DFT results

chlorinated monoclinic HfO2(-111), with 9.2 Cl per nm², reaction Hf(hfac)2* + Cl* + Hhfac(g) → Hf(hfac)3* + HCl(g) at a top Hf atom (originally bonded to 4 O and 3 Cl), 1.31 nm² cell by HSE06-D3(BJ)//r2SCAN+rVV10 (remark: not checked against measurements; a state may be metastable; crowded by its periodic images; includes the strain of a crowded layer; may include a rearrangement of the surface) → reaction energy of ligand uptake 0.00 eV
β-ZrF4 (100) surface, reaction Zr* + F* + Zn(C2H5)2(g) → Zr(C2H5)* + ZnF(C2H5)(g) at a top Zr atom (originally bonded to 6 F), periodic surface cell, 1.54 nm² in area by r2SCAN+rVV10 (remark: not checked against measurements) → reaction energy of ligand uptake 0.80 eV
a-Al2O3 with an areal fluorine density of 7.2×10¹⁴ cm⁻², reaction Al* + F* + HBr(g) → AlBr* + HF(g) at a top Al atom (originally bonded to 2 O and 2 F), periodic surface cell, 1.11 nm² in area by rev-vdW-DF2//r2SCAN+rVV10 (remark: not checked against measurements; one patch of a glass that a learned potential made; the surface is metastable, as it has a lower form) → reaction energy of ligand uptake 0.27 eV
α-AlF3(01-12), 5c site, reaction Al* + THF(g) → Al(THF)* at a top Al atom (originally bonded to 5 F), periodic surface cell, 1.92 nm² in area by rev-vdW-DF2//r2SCAN+rVV10 (remark: not checked against measurements) → reaction energy of ligand uptake -1.80 eV